PBE predicts that tetragonal ZrCd2 [I4/mmm, tetragonal] has a lowest optical phonon at the zone centre (negative if imaginary) of 85.28 cm⁻¹. GLLB-SC gives monoclinic GeSiO4 [C2, monoclinic] ((001) plane strained biaxially by +1.6%) a theoretical smallest direct gap of 7.891 eV. PBEsol predicts that hexagonal Ca2AsH [P-6m2, hexagonal] (at 6 gigapascals) has a mean electron mass of 1.35 m_e. r²SCAN+rVV10 gives monoclinic Co4GeSi3 [Pm, monoclinic] a density of states within about 0.2 eV of the Fermi level of 0.264 states/eV per atom, a spin polarisation near the Fermi level of 1.36 % and a largest spin moment on one atom of 0.577 μB. rVV10 predicts that rhombohedral GeCr2SiTe6 [R3, rhombohedral] (shear strain of +1.5% between the [1-100] and [11-20] directions) has a mean distance to the nearest neighbour of 2.596 Å, a shortest distance from Ge to its first shell of neighbours of 2.369 Å and a longest distance from Ge to its first shell of neighbours of 2.661 Å. HSE06@PBE gives tetragonal C5SiN8 [I-4, tetragonal] a theoretical band gap of 4.2 eV. rVV10 predicts that hexagonal W3MoO8 [P-6m2, hexagonal] has a bulk modulus of 110 GPa. EAM (force field) gives monoclinic TiTaMo4 [P2/m, monoclinic] (+1.5% biaxial strain in (001), no Poisson relaxation) an energy relative to the unstrained cell of 10.67 meV/atom and a mean in-plane stress, positive in tension of 6.748 GPa. PET-OMAD-S (machine-learned potential) gives tetragonal Pb4SnSe5 [I4/mmm, tetragonal] (uniaxial [001] strain of +0.8%) a volume of 28 Å³/atom. GLLB-SC predicts that MgZr2O5 [Cmcm] has a theoretical smallest direct gap of 7.658 eV. PBE predicts that cubic LaFeO3 [Pm-3m] (at 4 GPa) has a theoretical band gap of 0.0 eV. PBEsol gives orthorhombic K2NaGaAs2 [Ibam, orthorhombic] (-3% biaxial strain in (001), no Poisson relaxation) (remark: doubtful) a static permittivity of 13. PBE gives Tl6NbAsSe8 [P-43m] a volume of 32 Å³/atom. r2SCAN predicts that 2H-aluminium nitride (uniaxial [11-20] strain of +2%) has a mean electron mass of 0.31 m_e. MACE-MPA-0 (machine-learned potential) gives tetragonal RuNiTi2 [P4/mmm, tetragonal] (at 6 gigapascals) a volume of 14 Å³/atom. GW (G0W0 from PBE) gives wurtzite zinc monosulfide [P63mc, hexagonal] a theoretical smallest direct gap of 3.469 eV. Experiment gives it a band gap of 3.91 eV (2H, 2 K, gap at Gamma).